Simulation summary

[r2SCAN] near-interfacial V_O in an amorphous Al2O3/InGaZn4O7 bilayer, both layers amorphous, 0.2 Å from interface 1 in a-Al2O3, coordinated by 1 Al, 1 Ga and 2 Zn (remark: one site in one model; one charge is only metastable; a nearby site is lower; a lower state of another sort isn't counted; not converged with the cell's size; a lower structure may be missing; the same calculation in HSE06 missed its lab check): transition level above valence band of amorphous InGaZn4O7 (+2/+1) = 1.98 eV, transition level above valence band of amorphous InGaZn4O7 (+2/0) = 1.61 eV